DFT results

crystal, case, method, remark, gallium-71 quadrupolar coupling C_Q [MHz]
non-crystalline InGaZnO4, "Ga atom (bonded to 4 O; 2.30 Å from the defect) at an O vacancy (charge +2; the missing O was bonded to 1 In, 2 Ga and 1 Zn; nearest metals Ga at 2.3 Å, In at 2.4 Å, Ga at 2.5 Å, Ga at 2.8 Å and Zn at 2.9 Å)", LAK on r2SCAN geometries, such values missed their lab check; a learned potential made the glass, 38.1